Calculated properties

[HSE] Al4Zr2C5 (space group #166), ruthenium incorporated on the zirconium sublattice, site fraction 1/8 (remark: doubtful: it includes the strain energy of another functional's geometry): substitution energy E_sub = 4.33 eV
[r²SCAN] MgHgSe2 (space group Cm), (010) surface, 8.6 Å film: E_surf = 0.34 J/m2